compound; space group; system; theory; result
MoSeTe; #186; atomically thin sheet, 2L; DFT-LDA; cleavage energy 0.30 J/m²
AgAu2; #71; (010) face, 4.1 Å thick; MACE-MPA-0 (machine-learned potential); surface energy 0.85 J/m²
cubic boron arsenide; -; (110) face, 10.2 Å thick; GGA-PBE; "mean distance to the nearest neighbour 2.049 Å; distance between the film's outermost nuclei 8.840 Å; shortest distance between two atoms 2.007 Å"
In2PAs; P-4m2; neutral As vacancy, 32-atom cell; GGA-PBEsol; "mean outward shift of the defect site's first shell of neighbours -0.347 Å; largest shift of a host atom 0.469 Å"